First-principles data

Ti4Cu5Ni [P4/mmm] was studied in PBEsol, where its magnetic moment equals 0.26 μB/atom.
Within HSE06, BaMnSb2 [#139] (+0.75% uniaxial deformation along [110]) is found to have a magnetic moment of 0.00 μB/atom.
Within PBE, Co4ScSi2 [#136] is found to have a magnetic moment of 0.00 μB/atom.
Within LDA, Se4SnV [#164] (-1.5% uniaxial deformation along [11-20]) is found to have a magnetic moment of 0.18 μB/atom.
Within PBE+U, F3FeNa [#63] (↑↓↑↓ spin stacking of (001) planes) is found to have a magnetic moment of 0.00 μB/atom.
Within PBE, Hf2NbO8Ti [#3] (+1.5% uniaxial deformation along [010]) is found to have a magnetic moment of 0.06 μB/atom.
TiBiSc2O6 [R3] was studied in HSEsol, where its magnetic moment equals 0.10 μB/atom.
Within PBE, CoHf2Ni3Si4 [#21] ((001) biaxial strain, ε = -1.5%) is found to have a magnetic moment of 0.09 μB/atom.
Within PBEsol, MoNiSe6Sr2 [#225] is found to have a magnetic moment of 0.11 μB/atom.
CCr2HfN2 [#139] was studied in PBE (remark: not the ground state), where its magnetic moment equals 0.89 μB/atom.
Within revPBE, cubic LaFeO3 [Pm-3m] (at 6 GPa) (remark: doubtful) is found to have a magnetic moment of 0.60 μB/atom. When LaFeO3 (orthorhombic perovskite, Pnma) at ambient pressure is measured, the saturation moment per atom is 0.0088 μB (single crystal, in a saturating field, weak ferromagnetic moment of canted antiferromagnet, bulk).
double perovskite La2CrFeO6 [R-3] (-1% uniaxial strain along [0001]) was studied in AM05 (remark: not the ground state), where its magnetic moment equals 0.74 μB/atom.
Within HSE03, Ba2HfO6Ru [#123] (remark: not the ground state; doubtful: the k-mesh, or the interpolation on it, may be too coarse) is found to have a magnetic moment of 0.21 μB/atom.
HfO8TiV2 [#3] was studied in PW91, where its magnetic moment equals 0.17 μB/atom.
Cs3F7Mn2O2 [#15] was studied in r2SCAN, where its magnetic moment equals 0.43 μB/atom.
B2 HfCo [Pm-3m] (on the lattice of HfRu) was studied in PBEsol, where its magnetic moment equals 0.43 μB/atom.